Computed values

Task: estimate the r2SCAN meta-GGA result for a (1 0 0)-oriented hafnium zirconate surface in No. 65 (10.2-Å-thick slab).
Answer: electron affinity 4.3 eV

Q: What does DFT-LDA give for neutral silicon on the carbon site (site 8 of 8) in MoSi$_{3}$C$_{4}$ in No. 8 (supercell of 32 atoms)?
A: The density of states within about 0.4 eV of the Fermi level is 0.233 states/eV per atom.

Q: What does r2SCAN meta-GGA give for AuCo in No. 123?
A: The density of states within about 0.2 eV of the Fermi level is 0.511 states/eV per atom, the mean Fermi velocity is 5.064 10⁵ m/s, the spin polarisation near the Fermi level is -51.76 % and the largest spin moment on one atom is 2.118 μB.

Q: What does r2SCAN meta-GGA give for a neutral Cu vacancy (site 1 of 2) in Mg3CdCu8 in P-4m2 (24-atom cell)?
A: The mean outward shift of the defect site's first shell of neighbours is -0.032 Å and the largest shift of a host atom is 0.046 Å.

Task: estimate the DFT (PBEsol) result for Al$_{2}$AsSb in No. 160.
Answer: volume 26 Å³ per atom

Q: What does DFT (PBE) give for a (0 0 1)-oriented layered perovskite VSr$_{2}$O$_{4}$ surface (19.2-Å-thick slab)?
A: The surface energy is 0.6 J/m².

Task: estimate the DFT (PBEsol) result for a (1 1 0)-oriented GaB$_{2}$As$_{3}$ surface in No. 36 (16.1-Å-thick slab).
Answer: ionization potential 4.7 eV

Q: What does PBE+D3(BJ) give for the neutral selenium vacancy (next to 3 Mo) in MoTaS$_{2}$Se$_{2}$ in No. 156 (supercell of 24 atoms) (remark: doubtful: the average over energy may be far from the value at the Fermi level itself, and can even change the other way)?
A: The density of states within about 0.4 eV of the Fermi level is 0.488 states/eV per atom.

Task: estimate the r2SCAN+D3(BJ) result for CdZnBe$_{2}$Se$_{3}$Te in No. 25 (remark: doubtful).
Answer: hole mass (harmonic mean over directions) 0.520 m_e

Task: estimate the DFT (PBEsol) result for a (1 1 0)-oriented AlGa$_{2}$Sb$_{3}$ surface in No. 20 (17.4-Å-thick slab).
Answer: mean distance to the nearest neighbour 2.663 Å, distance between the film's outermost nuclei 16.30 Å and shortest distance between two atoms 2.637 Å

Q: What does PBE+D3(BJ) give for the neutral selenium vacancy (site 1 of 5) in Pt$_{3}$Ti$_{2}$Se$_{10}$ in No. 164 (supercell of 45 atoms)?
A: The mean outward shift of the defect site's first shell of neighbours is 0.366 Å and the largest shift of a host atom is 0.389 Å.

Q: What does AM05 give for a neutral Na-on-Ag antisite (site 1 of 2) in Ag3Na5O4 in I4/mmm (24-atom cell, from the pure elements) (remark: doubtful: it includes the strain energy of another functional's geometry)?
A: The formation energy is -1.4 eV.

Q: What does r2SCAN meta-GGA give for iridium(IV) selenide in No. 12?
A: The formation energy is -0.4 eV per atom.

Task: estimate the SevenNet-0 (machine-learned potential) result for Al$_{2}$NiRu in No. 123.
Answer: elastic constant C44 59.19 GPa

Q: What does DFT (PBE) give for an aluminum substitutional on silicon (next to 6 Ni, 1 Pt and 6 Si) in Ni$_{3}$PtSi$_{4}$ in No. 146 (dopant: Al, 25%)?
A: The lattice constant a is 6.502 Å, the lattice constant c is 8.174 Å, the mean distance from the doped site to its 13 nearest neighbours is 2.665 Å and the change in volume per atom is 0.359 %.

Q: What does PBE+D3(BJ) give for MoNb$_{3}$S$_{8}$ in No. 8?
A: The density of states within about 0.4 eV of the Fermi level is 0.515 states/eV per atom.

Task: estimate the DFT (PBE) result for a carbon substitutional on nitrogen in InCa$_{2}$N in No. 63 (dopant: C, 25%).
Answer: lattice constant a 3.545 Å, lattice constant b 20.58 Å, lattice constant c 5.031 Å, mean distance from the doped site to its 6 nearest neighbours 2.520 Å and change in volume per atom 2.179 %

Q: What does DFT (PBE) give for ZnMgSi$_{2}$P$_{4}$ in No. 4?
A: The hole mass (harmonic mean over directions) is 0.393 m_e.

Q: What does r2SCAN+D4 give for the (10-10) surface of InAlAs2 in P-3m1 (13.3 Å film)?
A: The work function is 5.3 eV.

Q: What does DFT (PBE) give for a (11-20)-oriented Sn$_{2}$CuAu surface in No. 164 (6.5-Å-thick slab)?
A: The mean distance to the nearest neighbour is 2.692 Å, the distance between the film's outermost nuclei is 4.303 Å and the shortest distance between two atoms is 2.648 Å.

Q: What does r2SCAN+D3(BJ) give for Bi$_{2}$Ba$_{8}$AsP in No. 38 (remark: doubtful: it includes the strain energy of another functional's geometry)?
A: The energy of mixing from Ba4BiAs and Ba4BiP in the Cmcm structure is 0.045 meV/atom.

Task: estimate the MACE-MPA-0 (machine-learned potential) result for Ru$_{3}$Co$_{3}$Lu$_{2}$B$_{4}$ in No. 65.
Answer: volume 12 Å³ per atom

Q: What does optB86b-vdW give for Ru$_{4}$GeB in No. 99?
A: The volume is 13 Å³ per atom.

Q: What does DFT (PBE) give for a bismuth substitutional on antimony in Mn$_{2}$CaSb$_{2}$ in No. 164 (1 out of 12)?
A: The lattice constant a is 4.466 Å, the lattice constant c is 7.480 Å, the mean distance from the doped site to its 4 nearest neighbours is 2.799 Å and the change in volume per atom is 0.663 %.

Q: What does DFT (PBEsol) give for ZnCdSe$_{2}$ in No. 8?
A: The lattice constant a is 15.30 Å, the lattice constant b is 4.128 Å, the lattice constant c is 7.200 Å, the density is 5.529 g/cm³, the mean distance to the nearest neighbour is 2.493 Å and the β of the conventional cell is 117.5 °.

Task: estimate the DFT (PBEsol) result for the neutral nitrogen vacancy (next to 3 Hf and 3 Ti) in Ti$_{2}$HfN$_{3}$ in No. 164 (24-atom supercell, referenced to the pure elements) (remark: doubtful).
Answer: formation energy 3.2 eV

Measurements on InN (P63mc) find a band gap of 0.7 eV (300 K, direct).
Task: estimate the r2SCAN meta-GGA result for rock-salt indium mononitride in No. 225.
Answer: calculated smallest direct gap 1.393 eV

Task: estimate the r2SCAN meta-GGA result for neutral silicon on the germanium site (3-fold site) in SnSi$_{5}$C$_{4}$Ge$_{2}$ in No. 156 (36-atom supercell, referenced to the pure elements) (remark: doubtful: it includes the strain energy of another functional's geometry).
Answer: formation energy -0.3 eV

Task: estimate the HSE06@PBE result for a (1 0 0)-oriented LiRbS surface in No. 129 (13.1-Å-thick slab).
Answer: calculated band gap 3.2 eV

Task: estimate the DFT (PBE) result for TaNbV2O10 in Pm.
Answer: mean electronic relative permittivity 5.319 and long-wavelength refractive index (mean over directions) 2.306

Task: estimate the DFT (PBEsol) result for a (0 0 1)-oriented titanium monoaluminide surface in No. 12 (8.6-Å-thick slab).
Answer: work function 3.8 eV

Task: estimate the GFN1-xTB (tight binding) result for Si2CGe in R3m (remark: doubtful: it relaxed to a cell whose proportions differ from the given one's by over 8%).
Answer: density of states within about 0.4 eV of the Fermi level 0.124 states/eV per atom